formula	system	method	remark	quadrupole coupling C_Q of ¹⁷O [MHz]
amorphous In-Ga-Zn oxide (In:Ga:Zn = 1:1:2)	O atom (bonded to 2 Ga and 1 Zn at 1.79 to 1.94 Å), defect-free, quenched sample 1	HSE06 on r2SCAN geometries	such values missed their lab check; a learned potential made the glass	4.59
amorphous oxide with a metal composition of In:Ga:Zn = 1:3:6	O atom (bonded to 1 Ga and 3 Zn; 2.24 Å from the defect) at an O vacancy holding two H (charge 0; as two H on metals; the missing O was bonded to 1 Ga and 3 Zn; nearest metals Ga at 1.9 Å, Zn at 2.0 Å, Zn at 2.0 Å, Zn at 2.3 Å and Ga at 3.4 Å)	LAK on r2SCAN geometries	such values missed their lab check; a learned potential made the glass	1.79